First-principles data

Q: What does PET-MAD-S 1.6 (machine-learned potential) give for zinc-blende indium monophosphide (F-43m) (shear strain of +2.25% between the [001] and [110] directions)?
A: The strain energy per atom is 1.464 meV per atom and the shearing stress is 0.870 GPa.

Task: estimate the HSEsol result for rhombohedral CoPtCu5 (R3m) ((0001)-plane biaxial strain: +2.4%) (remark: doubtful).
Answer: strain energy per atom 14.50 meV per atom

Task: estimate the MACE-MPA-0 (machine-learned potential) result for triclinic W6Mo3Cr3C7N5 (P1) ((001)-plane biaxial strain: +0.5%).
Answer: strain energy per atom 0.955 meV per atom and ⟨σ∥⟩ (tension positive) 3.103 GPa

Task: estimate the MACE-MPA-0 (machine-learned potential) result for orthorhombic Al4CO4 (aluminium tetraoxycarbide) (Cmc2_1) (-0.5% uniaxial strain parallel to [100]).
Answer: strain energy per atom 0.210 meV per atom and σ_uniaxial (tensile > 0) -1.069 GPa

Task: estimate the r2SCAN+SOC result for B3 beryllium telluride (shear strain of +2.25% between the [110] and [001] directions).
Answer: strain energy per atom 1.864 meV per atom and shearing stress 1.172 GPa

Q: What does SevenNet-0 (machine-learned potential) give for orthorhombic IrGe (Pnma) (shear strain of +3.6% between the [100] and [001] directions)?
A: The strain energy per atom is 2.766 meV per atom and the shearing stress is 1.578 GPa.

Task: estimate the Stillinger-Weber (force field) result for rhombohedral Cd5Zn2S6Se (R3m) (-1% uniaxial strain parallel to [0001]).
Answer: strain energy per atom 0.842 meV per atom and σ_uniaxial (tensile > 0) -1.139 GPa

Task: estimate the MACE-MPA-0 (machine-learned potential) result for Hf2S (P63/mmc) (-2.4% uniaxial strain along [1-100]).
Answer: strain energy per atom 6.822 meV per atom and σ_uniaxial (tensile > 0) -4.459 GPa

Q: What does PET-MAD-S 1.6 (machine-learned potential) give for epsilon1-tricopper germanide ((001)-plane biaxial strain: -1%)?
A: The strain energy per atom is 1.376 meV per atom and the ⟨σ∥⟩ (tension positive) is -1.819 GPa.

Q: What does r²SCAN give for cubic tricopper nitride (shear strain of +1.8% between the [001] and [110] directions)?
A: The strain energy per atom is 0.277 meV per atom and the shearing stress is 0.364 GPa.

Q: What does Stillinger-Weber (force field) give for rhombohedral Cd7ZnSeTe7 (R3m) ((0001)-plane biaxial strain: +2%)?
A: The strain energy per atom is 6.903 meV per atom and the ⟨σ∥⟩ (tension positive) is 1.675 GPa.

Q: What does MACE-MPA-0 (machine-learned potential) give for rhombohedral MgZn4Se2Te3 (R3m) (-2% uniaxial strain parallel to [11-20])?
A: The strain energy per atom is 1.920 meV per atom and the σ_uniaxial (tensile > 0) is -1.093 GPa.

Task: estimate the r²SCAN result for tetragonal In4GaN5 (I4/m) (+1.6% strain along the [100] axis, no transverse cell relaxation).
Answer: strain energy per atom 2.725 meV per atom and σ_uniaxial (tensile > 0) 4.793 GPa

Task: estimate the PET-OMat-S (machine-learned potential) result for monoclinic Nb2TaMo6 (C2/m) (-3% uniaxial strain parallel to [100]).
Answer: strain energy per atom 9.934 meV per atom and σ_uniaxial (tensile > 0) -6.745 GPa

Q: What does GFN1-xTB (tight binding) give for Ti8C2N3 (C2/m) (-0.75% biaxial strain in the (001) plane)?
A: The strain energy per atom is 1.114 meV per atom and the ⟨σ∥⟩ (tension positive) is -2.626 GPa.

Q: What does PET-OMAD-S (machine-learned potential) give for hexagonal Ca2PdCuP2 (P-6m2) ((0001)-plane biaxial strain: -1%)?
A: The strain energy per atom is 2.867 meV per atom and the ⟨σ∥⟩ (tension positive) is -2.481 GPa.

Task: estimate the r2SCAN+D3(BJ) result for trigonal Sn2PtS3Se3 (P3m1) ((0001)-plane biaxial strain: -0.8%).
Answer: strain energy per atom 1.588 meV per atom and ⟨σ∥⟩ (tension positive) -1.352 GPa

Q: What does PET-OMat-S (machine-learned potential) give for monoclinic BaSrBi4O12 (C2/m) (+1.6% biaxial strain parallel to (001), zero out-of-plane strain)?
A: The strain energy per atom is 4.105 meV per atom and the ⟨σ∥⟩ (tension positive) is 2.276 GPa.

Q: What does r²SCAN give for orthorhombic Sn3Mg2Se2Te3 (Immm) ((001)-plane biaxial strain: +1.5%)?
A: The strain energy per atom is 3.754 meV per atom and the ⟨σ∥⟩ (tension positive) is 1.418 GPa.

Q: What does PET-MAD-S 1.6 (machine-learned potential) give for trigonal In3Ga3P5As (P3m1) (-1% uniaxial strain parallel to [1-100])?
A: The strain energy per atom is 0.657 meV per atom and the σ_uniaxial (tensile > 0) is -0.943 GPa.

Task: estimate the PET-OMat-S+D3(BJ) (machine-learned potential) result for monoclinic Sb2SSeTe (C2/m) ((100)-plane biaxial strain: -3%).
Answer: strain energy per atom 11.27 meV per atom and ⟨σ∥⟩ (tension positive) -2.337 GPa

Q: What does CHGNet 0.3.0 (machine-learned potential) give for monoclinic CuAuBi2Te6 (Cm) (+2.4% strain along the [001] axis, no transverse cell relaxation) (remark: doubtful: it relaxed to a cell whose proportions differ from the given one's by over 8%)?
A: The strain energy per atom is 1.632 meV per atom and the σ_uniaxial (tensile > 0) is 0.624 GPa.

Q: What does r²SCAN give for orthorhombic Sn3S (Pmm2) (+3% biaxial strain parallel to (001), zero out-of-plane strain)?
A: The strain energy per atom is 18.30 meV per atom and the ⟨σ∥⟩ (tension positive) is 3.365 GPa.

Q: What does PET-OMat-S+D3(BJ) (machine-learned potential) give for monoclinic AlBiO3 (C2/m) ((001)-plane biaxial strain: +1%)?
A: The strain energy per atom is 1.283 meV per atom and the ⟨σ∥⟩ (tension positive) is 1.652 GPa.